Computed values

Q: What does r2SCAN+rVV10 give for C2/m Ga2O3(100) on Fm-3m CaSe(100)?
A: The work of separation is 0.432 J/m², the shortest distance across is 2.79 Å and the interface dipole is -0.132 eV.

Q: What does r2SCAN+rVV10 give for P42/mnm GeO2(100) on I-42d CdSnP2(110)?
A: The work of separation is 0.741 J/m², the shortest distance across is 2.12 Å and the interface dipole is 1.31 eV.

Task: estimate the r2SCAN+rVV10 with HSE06 band edges result for NdCd (100) deposited on SnF3 (100) (remark: this method failed a lab check: a barrier's change between two metals on one substrate; 4f levels left out).
Answer: electron barrier 0.0984 eV and hole barrier 3.87 eV

Task: estimate the r2SCAN+rVV10 result for P-421c Pd4S(100) on R3m MoS2(0001) (remark: this method failed a lab check: work of separation).
Answer: work of separation 1.29 J/m²